DFT results

short-circuited TiN(111)/Al$_{0.67}$Sc$_{0.33}$N(0001)/TiN(111) capacitor with a wurtzite film and Ti-terminated electrodes, 8 cation planes thick, ordered alloy with zigzag chains of the rarer cation, rock-salt TiN strained to fit the film, abrupt single-domain model, with Ta in place of the metal of the electrode's first plane at its top interface, polarized toward the top interface, planes counted from the interface that the polarization points away from by r2SCAN+rVV10 (remark: not checked against measurements; the electrode is strained by up to 5.6%) => out-of-plane polar displacement of cations relative to anions in cation layer 1 0.63 angstrom, out-of-plane polar displacement of cations relative to anions in cation layer 2 0.52 angstrom, out-of-plane polar displacement of cations relative to anions in cation layer 3 0.53 angstrom, out-of-plane polar displacement of cations relative to anions in cation layer 4 0.53 angstrom, out-of-plane polar displacement of cations relative to anions in cation layer 5 0.53 angstrom, out-of-plane polar displacement of cations relative to anions in cation layer 6 0.53 angstrom